r2SCAN run on monoclinic LiCu7O4 in C2/m, no. 12 finished: average distance from the Li site to its 2 nearest neighbors = 1.805 Å
r2SCAN run on monoclinic Li2ZnSiO4 in C2/m, no. 12 finished: average distance from the Li site to its 2 nearest neighbors = 1.977 Å